First-principles data

We ran DFT-r2SCAN on an O atom (bonded to 2 Ga and 1 Zn; to 2 Ga and 2 Zn without the defect; 3.66 Å from the defect) at interstitial H (charge -1; as a hydroxyl; nearest metals Ga at 2.4 Å, In at 2.8 Å, Zn at 2.9 Å, Zn at 3.0 Å and Ga at 3.6 Å) in amorphous In-Ga-Zn oxide (In:Ga:Zn = 3:2:1) (remark: such values missed their lab check; a learned potential made the glass; it may ionize in a larger cell; metals trap two of the electrons, and in HSE06 such forms are almost never as stable as charge +1; includes a lasting rearrangement of the glass; the sign means little, as η is near 1) and found that its ¹⁷O quadrupole coupling C_Q (eQV_zz/h) is -3.69 MHz and its electric field gradient asymmetry parameter is 0.97.
We ran DFT-r2SCAN on an O atom (bonded to 3 In at 2.12 to 2.27 Å) in amorphous In-Zn oxide (In:Zn = 5:1) (defect-free, quenched sample 4) (remark: such values missed their lab check; a learned potential made the glass) and found that its ¹⁷O quadrupole coupling C_Q (eQV_zz/h) is 4.72 MHz and its electric field gradient asymmetry parameter is 0.40.
When an O atom (bonded to 2 Ga and 1 Zn at 1.84 to 1.95 Å) in amorphous gallium zinc oxide with an atomic Ga:Zn ratio of 5:1 (defect-free, melt-quenched sample 4) is calculated with DFT-r2SCAN (remark: such values missed their lab check; a learned potential made the glass), the ¹⁷O quadrupole coupling C_Q (eQV_zz/h) is 5.65 MHz and the electric field gradient asymmetry parameter is 0.25.
We ran HSE06 on r²SCAN geometries on an O atom (bonded to 3 In and 1 Zn at 1.98 to 2.17 Å) in amorphous InGaZnO_x (In/Ga/Zn molar ratio 10/1/1) (defect-free, melt-quenched sample 7) (remark: such values missed their lab check; a learned potential made the glass) and found that its ¹⁷O quadrupole coupling C_Q (eQV_zz/h) is 1.35 MHz.